According to r2SCAN+rVV10, (10-10)-oriented β-Si3N4 with HBr adsorbed on its bare surface to an areal density of 2.3 nm⁻² (lateral cell area of 1.32 nm²) (remark: a rebuilt layer, which a real surface needn't reach; from a provisional projection) has a mean Br-Si ICOHP for added Br bonded to 1 Si of -6.97 eV and an avg. Br-Si bond order from ICOBI, added Br on 1 Si of 0.90.

According to DFT-PBEsol, polar Pca2₁ ZrO2 with cation-site fractions of 12.5% La and 6.25% W (no applied stress, one quasirandom Zr26La4W2O64 supercell, single-domain homogeneous reversal, Pbcm-mediated, O crossing from one side of the cation planes to the other) (remark: not checked against measurements) has a ΔE_sw (switching barrier) of 140.2 meV per formula unit, an end-point energy difference of the switching path (final minus initial) at fixed dopant arrangement of -4.1 meV per formula unit and a switched charge density along c divided by two (P_s) of 73.9 μC/cm2.